hydroxylated α-quartz SiO₂(0001) with 9.7 geminal silanols per nm², etch step (*O)2Si(OH)2 + HF(g) → (*O)2SiF(OH) + H2O(g) (HF replacing OH, with a neighbouring group of the surface as the proton's relay), 1.44 nm² slab cell by r2SCAN+rVV10 -> Bader charge of the reacting Si atom at the transition state 3.35 e, Bader charge of the reacting F atom at the transition state -0.81 e
a-Si₃N₄ slab terminated by NH₂ (4.3 nm⁻²) and NH (4.3 nm⁻²), reaction [C4H7O2]* + MoO2Cl2 → Cl* + [C4H7O2]MoO2Cl at a full inhibitor layer of butanoic acid (bound by nPrCOOH + NH2* → C4H7O2* + NH3; 4.3 per nm²), less one molecule per cell,, in-plane cell area 1.16 nm² by r2SCAN+rVV10 (remark: an unconfirmed saddle; one patch of a glass that a learned potential made; the slab has a lower form) -> Bader charge of the reacting Si atom at the transition state 3.09 e, Bader charge of the reacting O atom at the transition state -1.25 e, Bader charge of the reacting Mo atom at the transition state 2.56 e, Bader charge of the reacting Cl atom at the transition state -0.75 e